DFT results

DFT-HSE06 gives an O vacancy–F complex in the interface region of Al2O3 on the In-terminated (001) surface of InP (0.1 Å into the amorphous Al2O3 from interface 1, the upper cation-terminated (001) face of InP against Al2O3) (remark: one site in one model; this method missed its lab check) an isotropic In-115 hyperfine coupling constant of the atom with the largest spin density, charge state 0 of 6522.6 MHz.